DFT results

crystal  space group  case  method  density of states N(E) averaged over approximately EF ± 0.2 eV [states/eV per atom]  largest single-site spin moment (m_max) [μB]
tetragonal HfCoNiSi2 (hafnium cobalt nickel silicide)  #119  -1.5% biaxial strain in the (100) plane  DFT-LDA  0.759  0.000